Simulation summary

aqueous [Ga(N2H5)(OH)(H2O)4]³⁺, octahedral, singlet, ligand bound by 1 amine N, protonated at amine N; ligand, in any protonation state: hydrazine by B3LYP-D4/C-PCM with 12 explicit outer waters → mean bond length from Ga to the ligand's amine N 2.134 Å, mean bond length from Ga to hydroxide 1.914 Å, mean bond length from Ga to water 2.027 Å, number of hydrogen bonds donated to the outer waters 12, number of hydrogen bonds accepted from the outer waters 3